DFT results

With r²SCAN, on the structure from HSE06, we obtain for LiPb3BiO5 [Cm] an ε∞ (r2SCAN) of 4.36.